Crystal & Symmetry & Functional & Result \\
\hline
tetragonal Sc3Zn2Ga & P4/mmm, #123 & DFT (r2SCAN) & D(EF) 0.73 per eV per atom \\
orthorhombic YTiF6 & Immm, #71 & r²SCAN+U & calculated density 2.91 g/cm³ \\
ilmenite-type NiTiO3 & - & r²SCAN+U & elastic constant C15 -6.5 GPa \\
tetragonal YPt2Al2 & I4/mmm, #139 & DFT (r2SCAN) & interband contribution to ε2 at 0.5 eV 57; interband contribution to ε2 at 0.75 eV 51; interband contribution to ε2 at 1 eV 29; interband contribution to ε2 at 1.25 eV 25; interband contribution to ε2 at 1.5 eV 21; interband contribution to ε2 at 2 eV 9.8 \\
orthorhombic PbVO2(SeO3)F & Pbca, #61 & DFT (r2SCAN) & energy offset between the first and second valence bands 0.00 eV \\
CuAuSe2S2 & P21/m & DFT (r2SCAN) & volume per atom 21.0 Å^3/atom \\
hexagonal YNi3Sn2 & P-62m, #189 & DFT (r2SCAN) & N(EF) with SOC 0.61 per eV per atom \\
TlAgSeO4 & I-4 & r²SCAN shifted to the HSE06 gap & RI (long-wavelength limit) 1.92; electronic dielectric constant 3.69; real part of the complex refractive index at 589 nm 1.98; optical anisotropy Δn in the long-wavelength limit 0.072; Δn at 589 nm 0.087; νd 21 \\
triclinic C6H26N4O10S2 & P-1, #2 & r²SCAN+rVV10 & energy offset between the first and second valence bands 0.00 eV \\
rhombohedral Li4Sn3Se8 & R-3m, #166 & r²SCAN shifted to the HSE06 gap & refractive index perpendicular to the c axis at 589 nm 3.01; refractive index at 589 nm for light polarized along c 2.83 \\
monoclinic Sr4ScMoO8 & P2/m, #10 & hybrid DFT (HSE06) & theoretical band gap Eg 1.07 eV \\
cubic MnZr4S8 & F-43m, #216 & hybrid DFT (HSE06) & theoretical band gap Eg 0.00 eV \\
ethylene glycol (C2H6O2) & - & r²SCAN+rVV10 & bandgap pressure coefficient αP 172 meV/GPa; theoretical volume deformation potential of the band gap aV -2.19 eV; theoretical direct-gap volume deformation potential aV -1.84 eV; hydrostatic bulk modulus 12.8 GPa \\
monoclinic BaSeO4 & P2_1/c, #14 & DFT (r2SCAN) & bandgap pressure coefficient αP 43.3 meV/GPa; theoretical volume deformation potential of the band gap aV -2.21 eV; theoretical direct-gap volume deformation potential aV -2.74 eV; hydrostatic bulk modulus 51.2 GPa \\
LuFeTeO6 & P-31c & r²SCAN+U shifted to the HSE06 gap & RI (long-wavelength limit) 1.97; electronic dielectric constant 3.90; real part of the complex refractive index at 589 nm 2.02; optical anisotropy Δn in the long-wavelength limit 0.085; Δn at 589 nm 0.095; νd 29 \\
tetragonal Ag12Zn3Al & P4/mmm, #123 & DFT (r2SCAN) & volume per atom 16.5 Å^3/atom \\